1. amorphous 5:1:3 indium-gallium-zinc oxide, In atom (bonded to 6 O; 3.48 Å from the defect) at an O vacancy with one H 3.8 Å away (charge -1; as H on metal; the missing O was bonded to 1 Ga and 2 Zn; the metals nearest to the vacant site are In at 1.6 Å, In at 1.8 Å, Zn at 1.9 Å, Zn at 3.5 Å and In at 3.6 Å): r²SCAN (remark: not checked against measurements; a learned potential made the glass; it may ionize in a larger cell; metals trap two of the electrons, and in HSE06 such forms are almost never as stable as charge +1; without the cell's charged background, about 0.2 eV higher per unit of positive charge; with the core hole its sign may differ) In 1s binding energy shift in the initial-state approximation, relative to the In mean in the pristine film -0.14 eV, ΔE$_{B}$(In 1s, initial state) with respect to the same site in the defect-free cell -0.06 eV
2. amorphous 3:2:1 indium-gallium-zinc oxide, In atom (bonded to 6 O; 2.71 Å from the defect) at interstitial H (charge +1; as a hydroxyl; nearest metals Ga at 2.5 Å, In at 2.7 Å, Zn at 2.8 Å, Ga at 3.1 Å and In at 3.1 Å): r²SCAN (remark: not checked against measurements; a learned potential made the glass; includes a lasting rearrangement of the glass; without the cell's charged background, about 0.2 eV higher per unit of positive charge; with the core hole its sign may differ) In 1s binding energy shift in the initial-state approximation, relative to the In mean in the pristine film -0.17 eV, ΔE$_{B}$(In 1s, initial state) with respect to the same site in the defect-free cell -0.01 eV
3. amorphous indium-zinc oxide (1:1 In:Zn), In atom (bonded to 5 O and 1 H; to 6 O without the defect; 1.97 Å from the defect) at an O vacancy holding one H (charge +1; as H on metal; the missing O was bonded to 3 In and 1 Zn; nearest metals Zn at 1.8 Å, In at 2.2 Å, In at 2.3 Å, In at 2.8 Å and In at 2.9 Å): r²SCAN (remark: not checked against measurements; a learned potential made the glass; without the cell's charged background, about 0.2 eV higher per unit of positive charge; with the core hole its sign may differ) In 1s binding energy shift in the initial-state approximation, relative to the In mean in the pristine film 0.50 eV, ΔE$_{B}$(In 1s, initial state) with respect to the same site in the defect-free cell 0.39 eV
4. amorphous 10:1:1 indium-gallium-zinc oxide, In atom (bonded to 6 O; 3.89 Å from the defect) at an O vacancy holding one H (charge +1; as H on metal; the missing O was bonded to 2 In and 1 Ga; nearest metals Ga at 2.0 Å, In at 2.3 Å, In at 2.7 Å, Zn at 3.7 Å and Ga at 3.8 Å): r²SCAN (remark: not checked against measurements; a learned potential made the glass; without the cell's charged background, about 0.2 eV higher per unit of positive charge; with the core hole its sign may differ) In 1s binding energy shift in the initial-state approximation, relative to the In mean in the pristine film -0.22 eV, ΔE$_{B}$(In 1s, initial state) with respect to the same site in the defect-free cell 0.10 eV
5. amorphous In-Zn oxide (In:Zn = 5:1), In atom (bonded to 7 O; 3.93 Å from the defect) at interstitial H (charge -1; as H on metal; nearest metals In at 1.9 Å, In at 1.9 Å, In at 3.1 Å, In at 3.3 Å and Zn at 3.4 Å): r²SCAN (remark: not checked against measurements; a learned potential made the glass; usually not the lowest form at this charge; without the cell's charged background, about 0.2 eV higher per unit of positive charge; with the core hole its sign may differ) In 1s binding energy shift in the initial-state approximation, relative to the In mean in the pristine film 0.19 eV, ΔE$_{B}$(In 1s, initial state) with respect to the same site in the defect-free cell -0.05 eV
6. amorphous indium-gallium oxide (1:5 In:Ga), In atom (bonded to 5 O; 3.80 Å from the defect) at interstitial H (charge -1; as H on metal; nearest metals In at 1.8 Å, Ga at 2.5 Å, Ga at 2.7 Å, Ga at 2.9 Å and Ga at 3.0 Å): r²SCAN (remark: not checked against measurements; a learned potential made the glass; usually not the lowest form at this charge; without the cell's charged background, about 0.2 eV higher per unit of positive charge; with the core hole its sign may differ) In 1s binding energy shift in the initial-state approximation, relative to the In mean in the pristine film -0.23 eV, ΔE$_{B}$(In 1s, initial state) with respect to the same site in the defect-free cell 0.05 eV
7. amorphous 5:1:6 indium-gallium-zinc oxide, In atom (with a share of the trapped electrons; neighbours O at 2.13, 2.13 and 2.22 Å; nearest metal Ga at 2.95 Å; 1.57 Å from the defect) at an O vacancy (charge 0; the missing O was bonded to 2 In and 1 Ga; nearest metals In at 1.6 Å, Ga at 1.7 Å, In at 2.4 Å, Zn at 3.3 Å and In at 3.6 Å): r²SCAN (remark: not checked against measurements; a learned potential made the glass; it may ionize in a larger cell; with the core hole its sign may differ) In 1s binding energy shift in the initial-state approximation, relative to the In mean in the pristine film 0.32 eV, ΔE$_{B}$(In 1s, initial state) with respect to the same site in the defect-free cell -0.02 eV
8. amorphous 4:1:1 indium-gallium-zinc oxide, In atom (with a share of the trapped electrons; neighbours O at 2.10, 2.17, 2.24 and 2.29 Å; nearest metal In at 2.92 Å; 1.67 Å from the defect) at an O vacancy with one H 4.1 Å away (charge -1; as H on metal; the missing O was bonded to 3 In and 1 Ga; the metals nearest to the vacant site are In at 1.6 Å, In at 1.7 Å, In at 2.5 Å, In at 3.3 Å and In at 3.4 Å): r²SCAN (remark: not checked against measurements; a learned potential made the glass; it may ionize in a larger cell; metals trap two of the electrons, and in HSE06 such forms are almost never as stable as charge +1; without the cell's charged background, about 0.2 eV higher per unit of positive charge; with the core hole its sign may differ) In 1s binding energy shift in the initial-state approximation, relative to the In mean in the pristine film 0.08 eV, ΔE$_{B}$(In 1s, initial state) with respect to the same site in the defect-free cell 0.31 eV
9. amorphous indium-zinc oxide (2:1 In:Zn), In atom (bonded to 6 O; 2.99 Å from the defect) at interstitial H (charge +1; as a hydroxyl; nearest metals In at 2.6 Å, In at 2.7 Å, In at 2.8 Å, In at 2.9 Å and In at 3.0 Å): r²SCAN (remark: not checked against measurements; a learned potential made the glass; without the cell's charged background, about 0.2 eV higher per unit of positive charge; with the core hole its sign may differ) In 1s binding energy shift in the initial-state approximation, relative to the In mean in the pristine film -0.14 eV, ΔE$_{B}$(In 1s, initial state) with respect to the same site in the defect-free cell 0.22 eV
10. In$_{2}$O$_{3}$ in the amorphous state, In atom (bonded to 5 O; to 6 O without the defect; 2.13 Å from the defect) at an O vacancy (charge +2; the missing O was bonded to 3 In; nearest metals In at 2.1 Å, In at 2.2 Å, In at 2.5 Å, In at 3.4 Å and In at 3.8 Å): r²SCAN (remark: not checked against measurements; a learned potential made the glass; without the cell's charged background, about 0.2 eV higher per unit of positive charge; with the core hole its sign may differ) In 1s binding energy shift in the initial-state approximation, relative to the In mean in the pristine film -0.04 eV, ΔE$_{B}$(In 1s, initial state) with respect to the same site in the defect-free cell 0.21 eV
11. amorphous 1:1:2 indium-gallium-zinc oxide, In atom (bonded to 5 O; 2.75 Å from the defect) at interstitial H (charge -1; as H on metal; nearest metals Zn at 1.7 Å, In at 2.0 Å, In at 2.8 Å, Zn at 3.1 Å and Ga at 3.4 Å): r²SCAN (remark: not checked against measurements; a learned potential made the glass; usually not the lowest form at this charge; without the cell's charged background, about 0.2 eV higher per unit of positive charge; with the core hole its sign may differ) In 1s binding energy shift in the initial-state approximation, relative to the In mean in the pristine film -0.38 eV, ΔE$_{B}$(In 1s, initial state) with respect to the same site in the defect-free cell -0.09 eV
12. amorphous 2:2:1 indium-gallium-zinc oxide, In atom (bonded to 6 O; 2.77 Å from the defect) at interstitial H (charge -1; as a hydroxyl; nearest metals In at 2.6 Å, Ga at 2.7 Å, In at 2.8 Å, Ga at 2.8 Å and In at 2.8 Å): r²SCAN (remark: not checked against measurements; a learned potential made the glass; metals trap two of the electrons, and in HSE06 such forms are almost never as stable as charge +1; includes a lasting rearrangement of the glass; without the cell's charged background, about 0.2 eV higher per unit of positive charge; with the core hole its sign may differ) In 1s binding energy shift in the initial-state approximation, relative to the In mean in the pristine film -0.35 eV, ΔE$_{B}$(In 1s, initial state) with respect to the same site in the defect-free cell -0.11 eV
13. amorphous indium-gallium oxide (3:1 In:Ga), In atom (bonded to 6 O; 3.46 Å from the defect) at interstitial H (charge -1; as H on metal; nearest metals In at 1.7 Å, In at 2.0 Å, In at 3.0 Å, In at 3.3 Å and In at 3.4 Å): r²SCAN (remark: not checked against measurements; a learned potential made the glass; usually not the lowest form at this charge; without the cell's charged background, about 0.2 eV higher per unit of positive charge; with the core hole its sign may differ) In 1s binding energy shift in the initial-state approximation, relative to the In mean in the pristine film -0.28 eV, ΔE$_{B}$(In 1s, initial state) with respect to the same site in the defect-free cell 0.04 eV
14. amorphous 2:1:2 indium-gallium-zinc oxide, In atom (bonded to 6 O; to 5 O without the defect; 3.85 Å from the defect) at an O vacancy with one H 2.9 Å away (charge -1; as H on metal; the missing O was bonded to 2 Ga and 1 Zn; the metals nearest to the vacant site are In at 2.1 Å, In at 2.1 Å, Zn at 2.2 Å, Zn at 3.3 Å and Ga at 3.4 Å): r²SCAN (remark: not checked against measurements; a learned potential made the glass; it may ionize in a larger cell; metals trap two of the electrons, and in HSE06 such forms are almost never as stable as charge +1; includes a lasting rearrangement of the glass; without the cell's charged background, about 0.2 eV higher per unit of positive charge; with the core hole its sign may differ) In 1s binding energy shift in the initial-state approximation, relative to the In mean in the pristine film 0.01 eV, ΔE$_{B}$(In 1s, initial state) with respect to the same site in the defect-free cell -0.23 eV
15. amorphous 1:3:6 indium-gallium-zinc oxide, In atom (bonded to 5 O; 3.65 Å from the defect) at an O vacancy with one H 2.4 Å away (charge -1; as H on metal; the missing O was bonded to 2 In, 1 Ga and 1 Zn; the metals nearest to the vacant site are In at 1.7 Å, Ga at 1.9 Å, Zn at 2.3 Å, In at 2.6 Å and Zn at 3.4 Å): r²SCAN (remark: not checked against measurements; a learned potential made the glass; it may ionize in a larger cell; metals trap two of the electrons, and in HSE06 such forms are almost never as stable as charge +1; without the cell's charged background, about 0.2 eV higher per unit of positive charge; with the core hole its sign may differ) In 1s binding energy shift in the initial-state approximation, relative to the In mean in the pristine film -0.15 eV, ΔE$_{B}$(In 1s, initial state) with respect to the same site in the defect-free cell -0.10 eV
16. amorphous 3:1:1 indium-gallium-zinc oxide, In atom (bonded to 6 O; to 5 O without the defect; 3.44 Å from the defect) at interstitial H (charge -1; as a hydroxyl; nearest metals In at 2.6 Å, Zn at 2.8 Å, In at 2.8 Å, In at 2.9 Å and In at 3.0 Å): r²SCAN (remark: not checked against measurements; a learned potential made the glass; it may ionize in a larger cell; metals trap two of the electrons, and in HSE06 such forms are almost never as stable as charge +1; includes a lasting rearrangement of the glass; without the cell's charged background, about 0.2 eV higher per unit of positive charge; with the core hole its sign may differ) In 1s binding energy shift in the initial-state approximation, relative to the In mean in the pristine film -0.74 eV, ΔE$_{B}$(In 1s, initial state) with respect to the same site in the defect-free cell -0.31 eV